Cs2CdSn (P42/m), (100) surface by r2SCAN+rVV10 -> specific surface energy 0.32 J m-2
AgTcO4 (I41/amd), (101) surface by r2SCAN+rVV10 -> specific surface energy 0.30 J m-2
triclinic Fe₃Al₂Si₃ (P-1, No. 2), (011) surface, without spin polarization by DFT (r2SCAN) -> specific surface energy 2.11 J m-2
rhombohedral Na₂LiTaNb₂O₆ (R3m, No. 160), (11-20) surface by DFT (r2SCAN) -> specific surface energy 2.12 J m-2
metamunirite (sodium metavanadate), (111) surface by r2SCAN+rVV10 -> specific surface energy 0.62 J m-2
tetragonal CuAlGeSiAs₄ (I-4, No. 82), (103) surface by DFT (r2SCAN) -> specific surface energy 0.83 J m-2
tetragonal Ce₂CdN₂Se₂ (P4₂/nmc, No. 137), (001) surface by DFT (r2SCAN) (remark: may be polar) -> specific surface energy 1.57 J m-2
Cs2TiSnW2O8(AsO4)2 (P1), (10-1) surface by DFT (r2SCAN) -> specific surface energy 0.42 J m-2
Sr3PbO4 (Fmm2), (120) surface by DFT (r2SCAN) -> specific surface energy 0.90 J m-2
LuSbTe3 (R-3m), (10-14) surface by r2SCAN+rVV10 -> specific surface energy 0.58 J m-2
monoclinic K₂Cu₃Se₃ (C2/m, No. 12), (203) surface by r2SCAN+rVV10 -> specific surface energy 0.36 J m-2
KBeAs (P63/mmc), (11-23) surface by r2SCAN+rVV10 -> specific surface energy 0.68 J m-2
trigonal LaBi₂Te₄I (P3m1, No. 156), (11-20) surface by r2SCAN+rVV10 -> specific surface energy 0.55 J m-2
cubic Mg₈Pd₉Sn₈ (F-43m, No. 216), (111) surface by DFT (r2SCAN) -> specific surface energy 0.94 J m-2
orthorhombic scandium monoxide (Pmmn, No. 59), (101) surface by DFT (r2SCAN) -> specific surface energy 0.94 J m-2
orthorhombic WNiB₂ (Pnma, No. 62), (112) surface, without spin polarization by DFT (r2SCAN) -> specific surface energy 2.76 J m-2